crystal & symmetry & method & result \\
\hline
Ba2RuH6 & No. 225 & HSE06 & calculated band gap 3.20 eV \\
orthorhombic HCl & - & r²SCAN+D4 & field gradient Vzz at Cl 28.24 10²¹ V/m²; asymmetry η of the gradient at Cl 0.18; quadrupole resonance frequency of ³⁵Cl 28.04 MHz; quadrupole coupling of ³⁵Cl 55.78 MHz \\